{"compound": "Mo2Ru3Ni", "space_group": "P3m1", "system": "+1.5% shear strain between [11-20] and [1-100]", "method": "PBEsol", "minimum optical phonon frequency ω_min at the Γ point (imaginary modes negative) [cm^-1]": 66.72}
{"compound": "NbVFe", "space_group": "Imma, No. 74", "system": "ε_biax = -1.2% in the (010) plane", "method": "PBEsol", "minimum optical phonon frequency ω_min at the Γ point (imaginary modes negative) [cm^-1]": 118.8}
{"compound": "AuCu3Zn4", "space_group": "P4/mmm, No. 123", "system": "+4.5% shear, axes [100] and [001]", "method": "r²SCAN", "minimum optical phonon frequency ω_min at the Γ point (imaginary modes negative) [cm^-1]": 75.78}
{"compound": "HfV2N", "space_group": "P4/nmm", "method": "MACE-MPA-0 (machine-learned potential)", "minimum optical phonon frequency ω_min at the Γ point (imaginary modes negative) [cm^-1]": 91.35}
{"compound": "MgCa4O5", "space_group": "I4/m", "method": "r²SCAN", "minimum optical phonon frequency ω_min at the Γ point (imaginary modes negative) [cm^-1]": -96.44}
{"compound": "Cs2GeCl4Br2", "space_group": "I4/mmm, No. 139", "method": "PET-MAD-S 1.6 (machine-learned potential)", "minimum optical phonon frequency ω_min at the Γ point (imaginary modes negative) [cm^-1]": 46.33}
{"compound": "RbCl2F", "space_group": "P4/mmm, No. 123", "system": "ε_[100] = -0.5%, uniaxial", "method": "HSE06", "minimum optical phonon frequency ω_min at the Γ point (imaginary modes negative) [cm^-1]": 57.94}
{"compound": "CuAl2PSe2", "space_group": "I-4m2", "method": "PBEsol", "minimum optical phonon frequency ω_min at the Γ point (imaginary modes negative) [cm^-1]": 63.77, "mean κ_lat (T = 300 K) [W/mK]": 8.847, "lattice thermal conductivity κ_⊥ (normal to c) at 300 K [W/mK]": 10.59, "average κ_L at 300 K (isotopically pure) [W/mK]": 9.009}
{"compound": "Hf3Co2Cu", "space_group": "P4/mmm, No. 123", "method": "r²SCAN", "minimum optical phonon frequency ω_min at the Γ point (imaginary modes negative) [cm^-1]": 48.41}
{"compound": "HfV3N2", "space_group": "Amm2, No. 38", "method": "PBEsol", "minimum optical phonon frequency ω_min at the Γ point (imaginary modes negative) [cm^-1]": -73.37}
{"compound": "Ta3InB", "space_group": "Pm-3m, No. 221", "method": "PBEsol", "minimum optical phonon frequency ω_min at the Γ point (imaginary modes negative) [cm^-1]": 96.20}
{"compound": "CaLaAsTe", "space_group": "R3m", "system": "on the lattice of CaLaAsSe", "method": "r2SCAN+D3(BJ)", "minimum optical phonon frequency ω_min at the Γ point (imaginary modes negative) [cm^-1]": 112.9, "average high-frequency dielectric constant": 9.501, "static refractive index n(0) averaged over directions": 3.082}